| compound | symmetry | case | theory | remark | result |
|---|---|---|---|---|---|
| LiSeTeY | R3m, no. 160 | - | DFT (PBEsol) | - | volume 25 Å³/atom |
| Ba2LaAuO6 | Fm-3m | - | DFT (PBEsol) | - | lowest optical phonon at the zone centre (negative if imaginary) -85.02 cm⁻¹; mean electronic relative permittivity 6.036; long-wavelength refractive index (mean over directions) 2.457; birefringence (extraordinary less ordinary index) 0.000 |
| layered perovskite Nb<sub>2</sub>O<sub>7</sub>Sr<sub>2</sub> | Cmc2<sub>1</sub>, no. 36 | - | hybrid DFT (HSE06) | - | energy of formation -3.0 eV/atom |
| Cs4H4SeS3 | Cm | - | DFT (PBEsol) | - | mean electronic relative permittivity 3.036; long-wavelength refractive index (mean over directions) 1.742 |
| HgMgS<sub>3</sub>Te<sub>2</sub>Zn<sub>3</sub> | Cm, no. 8 | - | r2SCAN+rVV10 | - | energy of formation -0.8 eV/atom |
| Ba<sub>2</sub>Br<sub>2</sub>MgS<sub>2</sub> | I4/mmm, no. 139 | - | DFT-LDA | doubtful: it includes the strain energy of another functional's geometry | energy of formation -2.2 eV/atom |
| Ca<sub>2</sub>HfP<sub>3</sub>SbZr | Pm, no. 6 | +1% (001) biaxial strain | DFT (r2SCAN) | - | volume 23 Å³/atom |
| CuPd<sub>2</sub>Sn | Fm-3m, no. 225 | - | DFT (PBEsol) | without LO-TO splitting | top optical phonon 183 cm-1 |
| CdSTe<sub>5</sub>Zn<sub>5</sub> | Cm, no. 8 | - | DSH | - | calculated band gap 2.0 eV |
| Ag<sub>2</sub>LaSi<sub>2</sub>Sr | P-3m1, no. 164 | - | DFT (PBEsol) | - | bulk modulus 67 GPa |
| ScI3 | R-3 | - | DFT-LDA | - | volume 35 Å³/atom |
| CdSSeZn | P3m1, no. 156 | - | DFT (PBEsol) | - | lowest optical phonon at the zone centre (negative if imaginary) 24.91 cm⁻¹ |
| KRbSSe | P3m1, no. 156 | - | r2SCAN50 | - | calculated band gap 4.6 eV |
| O<sub>6</sub>PdY<sub>2</sub>Zn | R-3, no. 148 | - | hybrid DFT (HSE06) | - | energy of formation -2.2 eV/atom |
| Pt4CuAl3 | P4/mmm | - | TM | - | density of states within about 0.2 eV of the Fermi level 0.267 states/eV per atom |
| F<sub>2</sub>O<sub>3</sub>Sr<sub>2</sub>Zr | P4/nmm, no. 129 | - | DFT (PBEsol) | - | lowest optical phonon at the zone centre (negative if imaginary) -32.11 cm⁻¹; mean electronic relative permittivity 3.334; long-wavelength refractive index (mean over directions) 1.826; birefringence (extraordinary less ordinary index) -0.080 |
| ordered Cd<sub>0.5</sub>Mg<sub>0.5</sub>S | P4/mmm, no. 123 | - | DFT (r2SCAN) | - | volume 19 Å³/atom |
| CaFI | P4/nmm, no. 129 | - | PET-MAD-S 1.6 (machine-learned potential) | without LO-TO splitting | top optical phonon 351 cm-1 |
| SSe<sub>3</sub>Sn<sub>5</sub>Te | R3m, no. 160 | - | DFT (r2SCAN) | - | density 5.823 g/cm³; mean distance to the nearest neighbour 2.894 Å; lattice constant a 4.261 Å; lattice constant c 53.87 Å; mean distance from the Sn site to its 6 nearest neighbours 3.055 Å |
| CuHfN2 | P3m1 | - | SevenNet-0 (machine-learned potential) | without LO-TO splitting | top optical phonon 694 cm-1 |
| Br<sub>6</sub>F<sub>3</sub>LuY<sub>2</sub> | C2/m, no. 12 | - | r2SCAN+D3(BJ) | - | energy of formation -3.0 eV/atom |
| Mg2Zr2Zn | I4/mmm | - | hybrid DFT (HSE06) | doubtful: it includes the strain energy of another functional's geometry | energy of formation -0.1 eV/atom |
| Cd<sub>2</sub>InKSe<sub>4</sub> | I-42m, no. 121 | +2% (001) biaxial strain | DFT (r2SCAN) | - | volume 30 Å³/atom |
| PbCd4TeSe4 | Cm | - | PET-MAD-S 1.6+D3(BJ) (machine-learned potential) | - | transverse speed of sound in a polycrystal 1.134 km/s; elastic Debye temperature 121.6 K |